DFT results

* In2S3 (monolayer, structure type α-In2Se3), at +2% biaxial strain, in a form with sixfold metals and the middle anion centred (AbCaB), on the polar form's lattice: HSE06 on r²SCAN+rVV10 geometries (remark: not checked against measurements) total-energy difference E − E(polar) 221.27 meV per 5-atom cell
* two-dimensional α-type In2Se3 monolayer, in a form that is polar, but stacked as AbBaC, on the polar form's lattice: r2SCAN (remark: not checked against measurements) total-energy difference E − E(polar) 6.37 meV per 5-atom cell